1. NaCl-type gallium(II) telluride, P dopant on a Te site (P_Te), 1 in every 16 substituted: LDA (remark: doubtful: it includes the strain energy of another functional's geometry) substitutional energy 0.61 eV
2. tetragonal germanium ditelluride (GeTe2) (I-42d), In dopant on a Ge site (In_Ge), doped with 25% indium: HSE06 calculated maximum bandgap in the neighbourhood of the Fermi energy 0.739 eV, calculated energy gap between occupied and unoccupied states 0.000 eV [experiment: GeTe2 (phase not stated): optical gap 0.81 eV (film, annealed at 160 °C, partly crystallised, Tauc plot)]
3. orthorhombic AuNb2Ta3 (Cmmm): r2SCAN+SOC electronic density of states near the Fermi level (within about 0.4 eV) 0.826 states/eV per atom, excess enthalpy over a mechanical mixture of Cmmm Nb5Au and Cmmm Ta5Au -16.11 meV per atom
4. monoclinic PdYAs2 (C2/m), neutral vacancy on the As sublattice (V_As) (4-fold site), vs. pure elements, 32 atoms/cell: PBEsol (remark: doubtful: it relaxed to a cell whose proportions differ from the given one's by over 8%) energy of formation 1.70 eV
5. ZrTi2SnS8 (P2/m), neutral Sn interstitial, 24-atom cell: PBEsol+DMFT largest long-lived d-shell local moment in the paramagnetic state 0.248 Bohr magnetons, largest equal-time local magnetic moment of any d shell 1.479 Bohr magnetons
6. rhombohedral AlP3(11-20) slab (R-3m), film thickness 10.6 Å: HSE06 calculated E_g (direct) 0.588 eV
7. tetragonal Ni3Co3IrMo (P-4m2), neutral vacancy on the Mo sublattice (V_Mo), 32 atoms per supercell: PBEsol electronic density of states near the Fermi level (within about 0.4 eV) 1.365 states/eV per atom, spin polarisation of the electronic states near the Fermi level -15.46 %, total magnetic moment per cell 16.42 Bohr magnetons, largest local magnetic moment (spin contribution) 1.369 Bohr magnetons
8. monoclinic ordered Sc2Te2.25Se0.75 (Pm): PET-MAD-S 1.6 (machine-learned potential) bulk modulus 41 GPa
9. cubic Ti2NaO4 (Fd-3m), neutral vacancy on the Ti sublattice (V_Ti), vs. pure elements, 28 atoms/cell: BEEF-vdW (remark: doubtful: it includes the strain energy of another functional's geometry) energy of formation 2.88 eV
10. orthorhombic SnGe2(100) slab (Imma), 8.4 Å thick hydrogen-passivated film: HSE06 electron affinity χ 3.41 eV
11. trigonal ordered Mg0.5Zn0.5MoN2 (P-3m1), neutral vacancy on the Mo sublattice (V_Mo), 32 atoms per supercell: LDA (remark: doubtful) total magnetic moment per cell 0.124 Bohr magnetons, largest local magnetic moment (spin contribution) 0.025 Bohr magnetons
12. tetragonal Pd2Ti3(110) slab (P4/mmm), film thickness 6.0 Å: PBEsol magnetic moment 0.03 μB per atom